Relaxed structures from a DFT study of the aqueous cleavage of the Si-O bond of Si(CH3)(OH)2-OSi(OH)3 (a cluster model of a low-k organosilicate) by HF with H3O⁺; 3 further explicit waters, its parts already together

They can include metastable forms and fragments. Learned potentials proposed many of the starting structures.

The reactants' complex (1 C, 1 F, 18 H, 10 O and 2 Si atoms, charge +1, singlet), relaxed in B3LYP-D4 in a continuum of water:
32
pbc="F F F"
C 0.141 3.409 -0.575
Si 0.062 1.58 -0.675
O 1.341 1.024 -1.551
O -1.36 1.039 -1.348
O 0.046 0.843 0.779
Si 0.653 0.161 2.105
O -0.632 -0.472 2.898
O 1.357 1.21 3.134
O 1.714 -0.974 1.578
F 3.141 2.317 -2.655
O 1.897 -1.482 -1.161
O -2.315 -1.345 -0.879
O -2.802 -1.533 1.592
O -0.43 -3.021 -1.545
H 1.075 3.727 -0.087
H 0.109 3.853 -1.583
H -0.71 3.8 0.005
H 2.423 1.809 -2.214
H -1.615 1.356 -2.229
H -0.532 -0.785 3.81
H 2.233 1.573 2.93
H 2.262 -1.463 2.211
H -2.06 -1.136 2.109
H 1.928 -1.44 -0.181
H 1.112 -2.041 -1.355
H -2.512 -1.417 0.143
H -0.401 -3.803 -0.969
H -1.594 -2.014 -1.125
H 1.57 0.036 -1.482
H -3.591 -1.021 1.831
H -0.555 -3.371 -2.443
H -1.957 -0.42 -1.068
